Calculated properties

a-InGaZnO₄ (cooling rate 270 K/ps), In atom (neighbours O at 2.08, 2.09, 2.12, 2.20 and 2.33 Å; nearest metal Zn at 2.94 Å; 7.58 Å from the defect) at an O vacancy holding one H (charge 0; as H on metal; the missing O was bonded to 2 In and 2 Zn; nearest metals Zn at 1.7 Å, Zn at 1.8 Å, Ga at 2.7 Å, In at 2.7 Å and Ga at 3.3 Å) | LAK on r2SCAN geometries (remark: not checked against measurements; a learned potential made the glass; it may ionize in a larger cell; the isotropic part lacks core polarization; this form is never the stable one in HSE06) | isotropic hyperfine parameter a for In-115 77.5 MHz | principal value of A(¹¹⁵In) with the smallest magnitude 76.4 MHz | second-strongest principal hyperfine coupling to the indium-115 nucleus 76.6 MHz | A_max(¹¹⁵In) (hyperfine principal value of largest magnitude) 79.5 MHz